{"compound": "intermetallic Mg4RhAu2Ag", "space_group": "R-3m", "system": "Sn_Mg defect (next to 3 Ag, 4 Au, 6 Mg and 1 Rh), 1 in 16", "method": "HSE06 hybrid DFT", "remark": "doubtful", "substitution energy E_sub [eV]": 0.47}
{"compound": "intermetallic Sc5Ag4Zn(110)", "space_group": "P4/mmm", "system": "9.5 Å film", "method": "HISS", "WF [eV]": 3.78}
{"compound": "ordered SrMg0.5Zn0.5(110)", "space_group": "Fm-3m", "system": "5.6 Å film", "method": "r2SCAN+D3(BJ)-ATM", "remark": "doubtful", "density of states within about 0.2 eV of the Fermi energy [states/eV per atom]": 0.710}
{"compound": "intermetallic Ti5Co6Zn", "space_group": "Immm", "method": "r2SCAN meta-GGA", "mean atomic volume [Å3/atom]": 13.0}